First-principles data

Crystal, Case, Theory, Remark, Computed band gap (counting any defect levels) [eV]
"layered hexagonal Al0.75Sc0.25N, held flat, with Ti substituted on 18.8% of cation sites and 6.25% of cation sites left vacant for charge compensation", "no applied stress, one SQS realization with cell contents Al24Sc12Ti9N48", HSE06 on r2SCAN+rVV10 geometries, this method missed its lab check, 2.2
Mg-doped rocksalt ZnO with 66.7% of the cation sites substituted, "no applied stress, one SQS realization with cell contents Mg32Zn16O48", HSE06 on r2SCAN+rVV10 geometries, this method missed its lab check, 4.6
"P42/nmc HfO2 containing 12.5 cation% Gd, 6.25 cation% Ti and compensating vacancies on 3.12% of O sites", "no applied stress, one SQS realization with cell contents Hf26Gd4Ti2O62", DFT-PBEsol, "not checked against measurements; the tetragonal cell is distorted, and is tetragonal only on average; nearer to cubic than to tetragonal; 4f levels left out", 3.1
tetragonal Hf0.5Zr0.5O2 in P42/nmc with Mo at 12.5% of the cation sites and cation vacancies at 6.25% of the cation sites for charge neutrality, "no applied stress, one SQS realization with cell contents Zr14Hf12Mo4O64", HSE06 on r2SCAN+rVV10 geometries, "not checked against measurements; the tetragonal cell is distorted, and is tetragonal only on average", 3.4